Simulation summary

monoclinic zirconium dioxide [P2$_{1}$/c], gallium atom occupying a zirconium lattice site adjacent to an aluminum atom occupying a zirconium lattice site, charge -1, spin 1/2, about C1 symmetry, nucleus: Zr with 7 O at 2.05 to 2.35 Å, 4.89 Å from the atom with the most spin / HSE06 (remark: this charge is never the stable one; the isotropic part lacks core polarization) / b(⁹¹Zr) (axial hf coupling, A∥ = a + 2b): -0.40 MHz